First-principles data

Ag4CuAuN2Te8 (space group P-4, tetragonal); DFT-HSE06 (remark: doubtful: the cell and its end members may not have kept one structure); Ag2CuNTe4–Ag2AuNTe4 mixing energy (P-421m endmembers as reference) 1.541 meV atom⁻¹